First-principles data

MACE-MPA-0 (machine-learned potential) gives Y2PTe in R3m an E_f of -1.57 eV/atom. PBEsol+DMFT predicts that hexagonal La3CoAl3Si2 in P-62m, hexagonal has a largest paramagnetic-state d-shell local moment at long times of 0.192 Bohr magnetons, a maximum instantaneous local moment of a d shell of 1.469 Bohr magnetons and a quasiparticle mass enhancement factor m*/m_b of 1.147. PET-OMat-S (machine-learned potential) predicts that rhombohedral Ti7Cr6 in R-3m, rhombohedral has a cell volume per atom of 14.5 Å³/atom. PBEsol gives an aluminum atom occupying a silicon lattice site in cubic Ba3SiO5 in P-43m, cubic (site fraction 1/4) a calculated largest spacing between adjacent energy levels near the Fermi level of 3.348 eV and a calculated energy gap between occupied and unoccupied states of 0.000 eV. MACE-MPA-0 (machine-learned potential) predicts that a neutral missing bismuth atom (site 1 of 2) in a sheet of Bi2O2BrI (24-atom supercell, elemental reference states) has a defect formation enthalpy ΔH_f of 3.76 eV. PBEsol predicts that a bismuth atom occupying a silicon lattice site in triclinic Pd13Si2 in P-1, triclinic (site fraction 1/4) has a substitution energy E_sub of 1.83 eV. HSE06 predicts that orthorhombic BaCaSnAsP in Cmc21, orthorhombic has a cell volume per atom of 29.5 Å³/atom. LDA predicts that H substituting for O (site 2 of 2) in Ag3Cd2BiO6 in C2/m (1 in 18) (remark: doubtful: the average over energy may be far from the value at the Fermi level itself, and can even change the other way) has an electronic density of states near the Fermi level (within about 0.4 eV) of 0.153 states/eV per atom. r2SCAN gives the (10-10) surface of hexagonal Y2Pt3Cu in P63/mmc, hexagonal (slab thickness = 9.4 Å) an electronic density of states near the Fermi level (within about 0.2 eV) of 0.510 states/eV per atom. r2SCAN gives a neutral hydrogen interstitial defect in alpha-UO3 in P-3m1, trigonal (periodic cell with 36 atoms) a total spin moment per cell of 1 Bohr magnetons and a largest single-site spin moment (m_max) of 0.394 Bohr magnetons. HSE06 predicts that the (001) surface of monoclinic RbO3 in P21/c, monoclinic (slab thickness = 3.7 Å) has an ionization energy of 4.53 eV. PBEsol predicts that hexagonal Nb4SnC2P in P-6m2, hexagonal has an incompressibility of 200 GPa. LDA (VWN) predicts that tetragonal Ag4Pt5 in I4/mmm, tetragonal has an electronic density of states near the Fermi level (within about 0.4 eV) of 0.958 states/eV per atom. HSE06 predicts that tetragonal WRhNi2 in P4/mmm, tetragonal has an electronic density of states near the Fermi level (within about 0.4 eV) of 0.791 states/eV per atom. r2SCAN predicts that a lutetium atom occupying a holmium lattice site in trigonal Ho2CN2O2 in P-3m1, trigonal (site fraction 1/8) has a total spin moment per cell of 28 Bohr magnetons and a largest single-site spin moment (m_max) of 3.930 Bohr magnetons. mBEEF gives the (001) surface of orthorhombic TiCoAl in Cmcm, orthorhombic (slab thickness = 8.0 Å) an electronic density of states near the Fermi level (within about 0.2 eV) of 0.785 states/eV per atom. PBEsol gives monoclinic LuIn8As9 in Cm, monoclinic (mid pair) a pair interaction energy E_int (negative values indicate attraction) of -0.051 eV. r2SCAN+SOC predicts that the (11-20) surface of trigonal Nb4V2Mo3 in P-3m1, trigonal (slab thickness = 9.0 Å) has a vacuum work function of 4.56 eV. PET-MAD-S 1.6 (machine-learned potential) predicts that a neutral missing zirconium atom (next to 2 La and 10 Zr) in tetragonal LaZr8 in I4/mmm, tetragonal (zirconium-rich, 27 atoms/cell) has a defect formation enthalpy ΔH_f of 1.41 eV. LDA predicts that the (10-10) surface of trigonal MgCd2Se3 in P-3m1, trigonal (slab thickness = 10.3 Å) (remark: doubtful: it includes the strain energy of another functional's geometry) has a surface energy σ of 0.77 J m⁻². HISS predicts that orthorhombic Ta3Ir5 in Cmmm, orthorhombic has an electronic density of states near the Fermi level (within about 0.4 eV) of 0.455 states/eV per atom. r2SCAN predicts that a thin film exposing the (110) face of Ag3CuAl2 (around 9 Å in thickness, indices relative to the ordered structure's axes) has a vacuum work function of 4.48 eV. TPSS gives stibnite Sb2S3 in Pnma a harmonic mean of the directional hole effective masses of 0.814 m_e. r2SCAN+D3(BJ) gives a neutral missing yttrium atom (6-fold site) in hexagonal Y4ZnN3 in P63/mmc, hexagonal (48-atom supercell, elemental reference states) (remark: doubtful: it includes the strain energy of another functional's geometry) a defect formation enthalpy ΔH_f of 4.78 eV. HSE06 gives the (11-20) surface of rhombohedral MgCd2Hg2Te5 in R3m, rhombohedral (slab thickness = 6.9 Å) an ionization energy of 5.62 eV. SevenNet-0 (machine-learned potential) predicts that Cu2SiO3 in Cmc21 has an incompressibility of 54 GPa. mBEEF predicts that rhombohedral SrI2 in R-3m, rhombohedral has a harmonic mean of the directional hole effective masses of 1.030 m_e. vdW-DF-C09 gives the (010) surface of monoclinic NiAuZn3 in P21/m, monoclinic (slab thickness = 7.3 Å) (remark: doubtful: it includes the strain energy of another functional's geometry) a surface energy σ of 2.11 J m⁻². PBEsol predicts that Ag substituting for Rh in Ca2RhNiGe2 in P-4m2 (1 in 4) has an electronic density of states near the Fermi level (within about 0.4 eV) of 0.711 states/eV per atom. PBEsol gives the (001) surface of tetragonal Co3PtNi2 in I41/amd, tetragonal (slab thickness = 21.0 Å) a vacuum work function of 4.82 eV. PBEsol predicts that a potassium atom occupying a barium lattice site (8-fold site) in rhombohedral Ba4IrO6 in R-3c, rhombohedral (site fraction 1/16) has a total spin moment per cell of 4.997 Bohr magnetons and a largest single-site spin moment (m_max) of 0.587 Bohr magnetons. PET-OMAD-S (machine-learned potential) gives trigonal Sn2GeSe3 in P3m1, trigonal a stiffness matrix element C44 of 17.07 GPa, a Poisson's ratio (Hill) of 0.358, a longitudinal wave velocity of the polycrystalline aggregate of 3.143 km/s, a polycrystalline transverse sound velocity of 1.478 km/s and a θ_D from elastic constants of 170.2 K.